Calculated properties

A Zn atom (bonded to 4 O; 3.28 Å from the defect) at interstitial H (charge -1; as H on metal; nearest metals Ga at 1.7 Å, In at 1.9 Å, Ga at 2.8 Å, Ga at 3.0 Å and Ga at 3.0 Å) in In-Ga-Zn oxide (amorphous, 2:3:1 metal atomic ratio) was studied in LAK on r2SCAN geometries (remark: such values missed their lab check; a learned potential made the glass; usually not the lowest form at this charge; the sign means little, as η is near 1), where its quadrupole coupling C_Q of ⁶⁷Zn equals 20.3 MHz.

The band of the Al-N stretch of NH bonded to Al and Mo (mixed with the Mo-N stretch of NH bonded to Al and Mo; one mode per cell) at the reacting site after the step N-H* + MoO2Cl2 → N-MoO2Cl* + HCl on (NH<sub>2</sub> + H)/AlN(10-10) at full coverage (one NH<sub>2</sub> atop each surface Al, one H atop each surface N) (0.9 nm² cell) was studied in rev-vdW-DF2 (remark: the product may have lower forms), where its mean length of the stretching bonds equals 1.856 Å.

Within HSE06-D3(BJ)//r2SCAN+rVV10, the reaction N (adatom) + As (top layer) → N (top layer) + As (adatom) (an adatom's exchange into the top layer) on clean AlAs(110) (1.36 nm² cell) (remark: not checked against measurements) is found to have an activation barrier (largest rise from a minimum to a saddle) of 0.27 eV and a reverse barrier (largest rise from a minimum to a saddle) of 1.34 eV.

Within PBEsol on rescaled r2SCAN geometries, a free-standing 2.8 nm thick (001) film of Al3Zr [I4/mmm] (D023 structure, 19 atomic layers, both faces Al-terminated and cut 2.14 Å above the next Al/Zr layer, 300 K, current along [010]) (remark: not checked against measurements) is found to have a ballistic conductance per width (Fermi level shifted by -0.2 eV) of 14.6 G₀/nm, a ballistic conductance per width (Fermi level shifted by -0.1 eV) of 15.7 G₀/nm, a ballistic conductance per width (Fermi level shifted by +0.1 eV) of 17.2 G₀/nm and a ballistic conductance per width (Fermi level shifted by +0.2 eV) of 18.3 G₀/nm.

La-doped antipolar orthorhombic Pbca Hf<sub>0.25</sub>Zr<sub>0.75</sub>O<sub>2</sub> with 6.25% La on the cation sites and 1.56% charge-compensating O vacancies on the O sites (stress-free, one quasi-random Zr23Hf7La2O63 cell) was studied in r2SCAN+rVV10, where its volume per cation site equals 34.13 Å³.

Within rev-vdW-DF2//r2SCAN+rVV10, the reaction Co* + 2 HCOOH(g) → Co(HCOO)2(g) + H2(g) at the added Co atom (originally bonded to 3 Co) on Co(0001) with one atom added on the surface (1.31 nm² cell) (remark: not checked against measurements) is found to have an overall reaction energy per atom removed of 0.97 eV.

gaseous Ti(tBu)Cl3 (name: (tert-butyl)trichlorotitanium) was studied in binary-encounter-Bethe (BEB) theory on G0W0 levels//ωB97X-D3(BJ) (remark: not checked against measurements), where its total electron-impact ionization cross section at 70 eV equals 25.2 Å², its total electron-impact ionization cross section at 100 eV equals 24.4 Å², its total electron-impact ionization cross section at 200 eV equals 19.1 Å², its total electron-impact ionization cross section at 500 eV equals 11.1 Å² and its total electron-impact ionization cross section at 1000 eV equals 6.69 Å².

Within r2SCAN+rVV10, the band of the umbrella of GeH3 bonded to Si (2 modes per cell) at the reacting site after the step Ge2H6(g) → GeH3* + GeH3* (at two neighbouring top atoms (bare Si and bare Si)) on otherwise hydrogen-covered silicon (111) face (1.2 nm² cell) (remark: not checked against measurements; the product may have lower forms) is found to have an infrared intensity (per cell, field normal to the surface) of 130 km/mol.

Ca migration by the vacancy mechanism in cubic Sc2O3 [Ia-3] (path: the lowest for long-range travel, on Sc's site, paired with a vacancy of Sc, charge -4) was studied in HSE (remark: the pair may not be bound; not checked against measurements), where its migration barrier equals 2.53 eV.

Within GGA-PBEsol, the band of the symmetric N-H stretch of weakly hydrogen-bonded NH2 bonded to Si (one mode per cell) at the reacting site after the step N-H* + SiMe3(NMe2) → N-SiMe3* + HNMe2 on amorphous Si3N4 with 4.3 NH2 and 4.3 NH per nm² (1.2 nm² cell) (remark: not checked against measurements; one small patch, and a learned potential made the glass; the product may have lower forms; rough, from few k-points) is found to have an infrared intensity (per cell, summed over both in-plane directions) of 55 km/mol.

A Zn atom (bonded to 4 O; 2.80 Å from the defect) at interstitial H (charge +1; as a hydroxyl; nearest metals Ga at 2.4 Å, Zn at 2.7 Å, Ga at 2.8 Å, Zn at 2.8 Å and Ga at 3.4 Å) in gallium zinc oxide (amorphous, 1 Ga per 1 Zn) was studied in r²SCAN (remark: not checked against measurements; a learned potential made the glass; without the cell's charged background, about 0.2 eV higher per unit of positive charge; with the core hole its sign may differ), where its initial-state Zn 1s binding-energy shift (relative to its element's mean in the defect-free film) equals 0.08 eV and its initial-state Zn 1s binding-energy shift (relative to the same atom without the defect) equals -0.04 eV.

gaseous RhCp(chd) (name: (1,3-cyclohexadiene)(cyclopentadienyl)rhodium) was studied in G0W0@ωB97X-D3(BJ)//ωB97X-D3(BJ) (remark: not checked against measurements), where its binding energy of occupied level 7 (counted from the highest, with levels of like energy grouped) equals 11.8 eV, its binding energy of occupied level 8 (counted from the highest, with levels of like energy grouped) equals 12.5 eV, its binding energy of occupied level 9 (counted from the highest, with levels of like energy grouped) equals 13.0 eV, its binding energy of occupied level 10 (counted from the highest, with levels of like energy grouped) equals 13.3 eV, its binding energy of occupied level 11 (counted from the highest, with levels of like energy grouped) equals 13.5 eV and its binding energy of occupied level 12 (counted from the highest, with levels of like energy grouped) equals 13.8 eV.